TiTeO4 (space group Cmmm) was studied in PBEsol, where its volume per atom equals 12.2 Å³ per atom.